formula	case	method	remark	result
α-cristobalite SiO₂(101) with 4.9 single Si-OH groups per nm²	reaction O-Mg(C5H5)* + NH3 → O-Mg(NH2)* + CpH (co-reactant's ligand exchange; following O-H* + MgCp2 → O-Mg(C5H5)* + CpH; the grafted Mg is bonded to one O and one OH of the surface), periodic surface cell, 1.63 nm²	transition-state theory on rev-vdW-DF2//r2SCAN+rVV10	r2SCAN+rVV10 missed its lab check on barriers	log10 of the rate of crossing the barrier in s⁻¹ (from the gas at 1 Torr, per free site, 200 °C) 0.1; log10 of the rate of crossing the barrier in s⁻¹ (from the gas at 1 Torr, per free site, 300 °C) 0.5; log10 of the rate of crossing the barrier in s⁻¹ (from the gas at 1 Torr, per free site, 400 °C) 0.7; log10 of the rate constant of crossing the barrier in s⁻¹ (from the adsorbed state, 100 °C) -2.4; log10 of the rate constant of crossing the barrier in s⁻¹ (from the adsorbed state, 200 °C) 0.8; log10 of the rate constant of crossing the barrier in s⁻¹ (from the adsorbed state, 300 °C) 2.9
(2×1) Si(100) with one hydrogen atom chemisorbed on each atom of the surface dimers	etch step (*O)(*Si)(*SiH)SiH + HCl(g) → (*Si)(*SiH)SiHCl + *OH (HCl breaking the Si-O back bond; O inserted in one of its back bonds), supercell cross-section 1.18 nm²	transition-state theory on rev-vdW-DF2//r2SCAN+rVV10	r2SCAN+rVV10 missed its lab check on barriers	log10 of the rate of crossing the barrier in s⁻¹ (from the gas at 1 Torr, per free site, 25 °C) -9.6; log10 of the rate of crossing the barrier in s⁻¹ (from the gas at 1 Torr, per free site, 250 °C) -4.4; log10 of the rate of crossing the barrier in s⁻¹ (from the gas at 1 Torr, per free site, 600 °C) -1.6; log10 of the rate constant of crossing the barrier in s⁻¹ (from the adsorbed state, 25 °C) -4.9; log10 of the rate constant of crossing the barrier in s⁻¹ (from the adsorbed state, 250 °C) 2.2; log10 of the rate constant of crossing the barrier in s⁻¹ (from the adsorbed state, 600 °C) 6.0